Simulation summary

With HSE06 on r2SCAN+rVV10 geometries, we obtain for polar orthorhombic (Pca21) ZrO2 with Ba on 6.25% of the cation sites and Ta on 12.5% of the cation sites (stress-free, one quasi-random Zr26Ta4Ba2O64 cell, uniform polarization reversal with the polar and spacer layers swapping roles) a calculated E$_g$ (at the transition state) of 4.8 eV. With HSE06 on r2SCAN geometries, we obtain for La_Sr-doped cubic SrTiO$_3$ (Pm-3m) at 12.5% Sr-site occupancy (2.1×10^21 cm^-3) (periodic neutral impurities, r2SCAN lattice of the undoped host, spin-orbit coupling neglected) (remark: not checked against measurements; forms that distort the whole host were lower) a shift of the valence band maximum on doping, referenced to the host atomic cores of -0.143 eV, a Bloch spectral weight of the VB edge of 99 %, a proportion of the VBM wavefunction residing on La of 0.4 %, a host-core-aligned shift of the conduction band minimum (CBM) with doping of 0.030 eV, a spectral weight retained by the conduction band edge of 99 % and a La contribution to the conduction band minimum of 0.7 %. Calculations on an ordered monolayer of the carboxylic acid C7H6O2 (R-COOH → RCOO* + ½ H2, R = phenyl) on pristine TiC(100) (3.57 × 10¹⁴ molecules/cm², 1 per cell) with optB88-vdW on rev-vdW-DF2 geometries (remark: not checked against measurements) yield a SAM formation energy per molecule vs the unfunctionalized surface and gas-phase precursor (negative if exothermic) of -1.57 eV. Calculations on W in an interstitial position in baddeleyite-type hafnium oxide (total magnetic moment 1 μB for q = -3 and 0 μB for q = -4) with DD-r2SCAN (remark: one charge is never the lowest (negative U); such values missed their lab check) yield an E(q = -3, R$_{eq}$ of q = -4) − E(q = -3, R$_{eq}$ of q = -3) of 0.91 eV, a Huang-Rhys parameter for charge state -3, from the relaxed geometry of charge state -4 of 40, an accepting-mode phonon energy ħΩ for charge state -3, along the -3/-4 configuration coordinate of 17 meV, an E(q = -4, R$_{eq}$ of q = -3) − E(q = -4, R$_{eq}$ of q = -4) of 1.17 eV, a Huang-Rhys parameter for charge state -4, from the relaxed geometry of charge state -3 of 57 and an accepting-mode phonon energy ħΩ for charge state -4, along the -3/-4 configuration coordinate of 17 meV. Calculations on Si(OEt)4 adsorbed on bare Ta(110) (adsorbed as the whole molecule, 0.81 per square nanometre) with rev-vdW-DF2 (remark: the same calculation in r2SCAN+rVV10 missed its lab check; at best metastable, as a reacted form is lower in r2SCAN+rVV10) yield an adsorption energy (negative if bound) of -2.19 eV. Calculations on vacancy-mediated Pt diffusion in Al$_3$Ni$_2$ (#164) (substitutional on the Ni site, paired with V_Ni) with RPBE on r2SCAN geometries (remark: not checked against measurements) yield an E$_b$(solute–vacancy), with E$_b$ > 0 for attraction of 0.09 eV. With DFT-HSE06, we obtain for Fe on Si's site in 3C-SiC (F-43m) (3C polytype, charge 0, spin 2, about C3v symmetry, nucleus: C with 4 Si at 1.88 to 1.89 Å, 4.75 Å from the atom with the most spin, mean of 3 alike) (remark: may be spin-contaminated) an A(¹³C) principal value (smallest in magnitude) of 0.94 MHz, an intermediate-magnitude principal value of the ¹³C hyperfine tensor of 0.98 MHz, a largest-magnitude principal value of the ¹³C hyperfine tensor of 1.50 MHz and a core spin-polarisation contribution to the ¹³C Fermi contact term of 0.03 MHz. Calculations on the addition reaction Cu(acac)(g) + CH$_4$(g) → CuH(acac)(CH$_3$)(g) (acac: acetylacetonate) with ωB97X-D3(BJ) yield a Hirshfeld charge of Cu in the first reactant of 0.41 e, a second reactant's reacting C–H bond length of 1.10 Å, a C-H Mayer BO (reacting bond, reactant 2) of 1.00 and a Hirshfeld charge on C in the second reactant of -0.17 e.